{"compound": "SnS-type phase of monolayer SnS", "system": "at +4% biaxial strain, in a form with the polar displacement turned along the zigzag axis, on the polar form's lattice", "method": "r²SCAN+rVV10", "remark": "not checked against measurements", "ΔE vs. the polar structure [meV per 4-atom cell]": 186.12}
{"compound": "acid hydrolysis of the In–O bond in the In2O3 cluster model In(OH)F(H2O)-OIn(OH)2(H2O) by aqueous H3O⁺", "system": "3 further explicit waters, etchant at 1 mol/L, hydrolysis", "method": "ωB97M-V/SMD//B3LYP-D4", "remark": "this method missed its lab check; the metal has fewer neighbors than in many solids, so may react far more easily than its film; the metal may hold too few waters; ωB97M-V's barriers on metals are below measured ones; forms with a further bridge, which can be much lower, were left out", "gas-phase electronic contribution to the activation free energy at 25 °C [kJ mol⁻¹]": 80.4, "continuum solvation term of the activation Gibbs energy ΔG‡ at 25 °C [kJ mol⁻¹]": -23.3, "zero-point vibrational energy (ZPVE) contribution to the Gibbs energy of activation at 25 °C [kJ mol⁻¹]": -2.9, "thermal enthalpy term ΔH‡_therm of the Gibbs energy of activation at 25 °C [kJ mol⁻¹]": -4.7, "−TΔ‡S (25 °C) [kJ mol⁻¹]": 9.3}
{"compound": "cubic zinc(II) selenide (ZnSe)", "space_group": "F-43m", "system": "He interstitial at the (111) intrinsic stacking fault, charge 0", "method": "DFT-r2SCAN", "net atomic charge of He from Bader analysis, lowest-energy site in the fault [e]": -0.06, "d_min(He–X) at the minimum-energy site in the fault, X = any neighbouring atom [angstrom]": 2.591, "net atomic charge of He from Bader analysis, far from the fault [e]": -0.06, "shortest bond length of He in the bulk-like region away from the fault [angstrom]": 2.509, "ΔV_rel at a site remote from the fault plane [Å³]": 4.4}
{"compound": "PF3* on Co/Si-terminated CoSi(100) with Si* preadsorbed at 15.4 nm⁻²", "system": "1.17 nm² cell", "method": "RPBE//rev-vdW-DF2", "remark": "the same calculation in rev-vdW-DF2 missed its lab check on clean surfaces", "E_ads (negative if bound) [eV]": 0.28, "change in E_ads with respect to the pristine surface (positive = less strongly bound) [eV]": 1.58}
{"compound": "wurtzite Al0.67Sc0.33N with Ga on 8.33% of the cation sites", "system": "(0001) film at -1% biaxial strain, one quasi-random Al28Sc16Ga4N48 cell", "method": "DFT-PBEsol", "remark": "the same calculation in r2SCAN+rVV10 missed its lab check", "squared thickness-mode coupling factor k_t² [%]": 15.8}
{"compound": "α-aluminum oxide", "system": "iron on the aluminum site, net spin 4 μB at charge +1 and 5 μB at charge 0, in a metastable form at charge +1", "method": "HSE06 + one-dimensional multiphonon theory", "remark": "the carrier changes its orbital on the way; from an extrapolated curve; other routes probably dominate; such values missed their lab check badly, and real capture can be far faster", "direct multiphonon hole capture cross-section at 300 K, charge state 0 [cm²]": 9.8e-19, "direct multiphonon hole capture cross-section at 150 K, charge state 0 [cm²]": 1.5e-18, "direct multiphonon hole capture cross-section at 450 K, charge state 0 [cm²]": 7.3e-19, "hole capture coefficient Cp at 300 K by direct multiphonon capture, initial charge state 0 [cm³/s]": 7.8e-12, "activation energy of the hole capture cross section near 300 K for charge state 0 [eV]": -0.02}
{"compound": "gaseous Hf(MeCp)2(OMe)", "system": "name: methoxobis(methylcyclopentadienyl)hafnium", "method": "binary-encounter-Bethe (BEB) theory on Hartree-Fock orbitals with an ωB97M-V threshold", "remark": "not checked against measurements; Hartree-Fock's electronic state may differ from DFT's", "σ_max (total electron-impact ionization) [Å²]": 36.0, "incident electron energy at maximum ionization cross section [eV]": 73}
{"compound": "a-InGaZnO (In:Ga:Zn = 1:3:6)", "system": "Zn atom (neighbours O at 1.91, 1.94 and 1.95 Å; nearest metal Ga at 3.03 Å; 2.52 Å from the defect) at an O vacancy holding one H (charge 0; as H on metal; the missing O was bonded to 1 In and 2 Zn; nearest metals Zn at 1.8 Å, In at 2.2 Å, Zn at 2.5 Å, Zn at 2.8 Å and Zn at 3.0 Å)", "method": "LAK on r²SCAN geometries", "remark": "a learned potential made the glass; it may ionize in a larger cell; this form is never the stable one in HSE06", "Ns↑ − Ns↓ in the atom's PAW sphere [electrons]": 0.025, "p component of the local spin magnetization in the PAW sphere [electrons]": 0.027, "d-orbital spin population in the atom's PAW sphere [electrons]": 0.009}
{"compound": "cubic rhodium metal (Rh)", "space_group": "Fm-3m", "system": "[011] step on the (100) surface, unreconstructed, one layer high, from the vicinal (11 -1 1) surface with terraces 14.7 Å wide", "method": "r²SCAN+rVV10 on rescaled PBEsol geometries", "remark": "such dipoles came out smaller than the few measured ones", "step-edge dipole p_step per unit cell along the step (positive if the work function drops) [D]": 0.119}
{"compound": "Co at the (11-21)[1-100] symmetric tilt grain boundary in hcp Ru", "system": "substituting for Ru, 1.19 solute atoms per nm²", "method": "PBEsol + Landauer transport", "remark": "the same calculation in r2SCAN missed its lab check on pure metals' clean boundaries; what a magnetic solute adds depends strongly on the functional; the functionals differ on the solute's moment; may not be converged", "ΔRA relative to the clean boundary [fΩ m²]": 0.024, "RA [fΩ m²]": 0.422, "1 − T̄ (T̄ = mean electron transmission probability) [%]": 39.7, "specific Landauer conductance (per unit area) [×10¹⁵ S/m²]": 0.9411}
{"compound": "gas-phase reaction Rh(MeCp)(chd) → Rh(chd) + MeCp", "system": "chd: 1,3-cyclohexadiene", "method": "PBE0-D3(BJ)", "shortest Rh-C bond length to the leaving ligand in the reactant [angstrom]": 2.191, "longest Rh–C distance to the leaving group in the reactant [angstrom]": 2.265, "total Mayer-Wiberg bond order to the leaving ligand": 1.15, "q_Bader(leaving ligand) in the reactant [e]": -0.25, "electronic dissociation energy to frozen fragments [kJ mol⁻¹]": 484}
{"compound": "bare Mo(110) versus AlN(0001), with NH2 on three in four of the top Al atoms and NH3 on the rest", "system": "initial uptake of MoCl5 after the inhibitor butylphosphonic acid (100 Pa; a layer with a one-molecule gap in each cell wherever it stays), precursor at 10 Pa", "method": "transition-state theory on r²SCAN+rVV10 (no better than guessing on published processes)", "remark": "this method missed its lab check on sticking probabilities; first steps on ideal surfaces, not a film's selectivity; this approach missed its lab check on selectivity", "log10 of the uptake rate ratio of Mo(110) to AlN at 250 °C": 3.2}
{"compound": "a-InGaZnO (In:Ga:Zn = 10:1:1)", "system": "O atom (bonded to 3 In and 1 Ga; 3.72 Å from the defect) at interstitial H (charge -1; as a hydroxyl; nearest metals In at 2.6 Å, Ga at 2.6 Å, Ga at 2.8 Å, In at 2.8 Å and In at 3.1 Å)", "method": "HSE06 on r²SCAN geometries", "remark": "such values missed their lab check; a learned potential made the glass; it may ionize in a larger cell; metals trap two of the electrons, and in HSE06 such forms are almost never as stable as charge +1; includes a lasting rearrangement of the glass", "¹⁷O QCC (C_Q) [MHz]": 2.23}
{"compound": "(-111)-oriented monoclinic HfO2 after surface hydroxylation (2.3 × 10¹⁴ terminal and 2.3 × 10¹⁴ bridging OH groups/cm²)", "system": "F atom (bonded to C; one of 6 alike) of intact adsorbed octafluorocyclobutane, coverage 0.76 per nm²", "method": "r²SCAN ΔSCF on r²SCAN+rVV10 geometries", "remark": "its lab check passed, but had no case like this", "EB(F 1s) (adsorbate-free surface E_vac = 0, calibrated to one experimental line) [eV]": 694.31}
{"compound": "amorphous AlF3 model", "system": "reaction Al* + F* + HBr(g) → AlBr* + HF(g) at a top Al atom (originally bonded to 5 F), 1.39 nm² cell", "method": "rev-vdW-DF2//r²SCAN+rVV10", "remark": "not checked against measurements; one site of one small amorphous model", "ΔE_rxn for the ligand-uptake step [eV]": 0.37}
{"compound": "lone rhodium adatom on suspended monolayer graphene with a carbon monovacancy", "system": "where it lands, in a periodic sheet of 71 atoms", "method": "r²SCAN+rVV10", "work function on the side with the atom [eV]": 3.93}